Computed values

Within r²SCAN, Au$_{7}$PtTi (Imm2) is found to have a bulk elastic modulus of 132 GPa.
Within r²SCAN, cadmium metastannate (R32) (cell parameters taken from ZnSnO$_{3}$) is found to have a directionally averaged hole effective mass (harmonic mean) of 1.308 m_e.
Within SevenNet-l3i5+D3(BJ) (machine-learned potential), Cl$_{3}$Cs$_{2}$HfI$_{3}$ (Fmm2) is found to have an average volume per atom of 38.4 Å³/atom.
Ba2BiTaO6 (R-3) (+2.4% shear strain between [1-100] and [0001]) was studied in HSE, where its nearest-neighbor distance averaged over all atoms equals 2.168 angstrom, its shortest Ba nearest-neighbour distance equals 2.697 angstrom and its longest Ba bond length in the first coordination shell equals 2.805 angstrom.
Within GGA-PBEsol, Hg$_{3}$Se$_{5}$TeZn$_{3}$ (P3m1) is found to have a formation enthalpy of -0.36 eV per atom.
Mg2CoCuO6 (R3) (on the lattice of Mg2IrCuO6) was studied in LDA, where its magnetization M equals 0.22 μ_B/atom.
Within LDA, ordered In$_{0.2}$Ga$_{0.2}$Al$_{0.6}$P (R3m) (biaxially strained by +1.2% in the (0001) plane) is found to have a directionally averaged hole effective mass (harmonic mean) of 0.295 m_e.
CrIr$_{7}$ (Fm-3m) was studied in PET-OMat-S (machine-learned potential) (remark: without LO-TO splitting), where its highest Γ-point phonon frequency equals 200 cm-1.
O$_{6}$Sb$_{2}$Te (Aea2) was studied in SCAN, where its calculated electronic band gap equals 0.90 eV.
Within GGA-PBEsol, NbNi$_{5}$ (F-43m) (at a pressure of 6 GPa) is found to have a density of states within about 0.2 eV of the Fermi energy of 0.729 states/eV per atom.
Within TASK, LuO$_{6}$SbSr$_{2}$ (C2/m) is found to have a conduction-band effective mass of 0.47 m_e.
Within r²SCAN+D3(BJ), CIN (R3m) is found to have a modulus of rigidity (Hill average) of 6.49 GPa, a Young's modulus (Voigt–Reuss–Hill average) of 16.22 GPa, an elastic modulus C$_{11}$ of 11.68 GPa, an elastic modulus C$_{12}$ of 3.82 GPa and an elastic modulus C$_{13}$ of 1.60 GPa.